Computed values

* the Σ41 (338)[1-10] symmetric tilt grain boundary in bcc W: RPBE (remark: the same calculation in r2SCAN missed its lab check) interfacial energy of the grain boundary 2.193 J/m²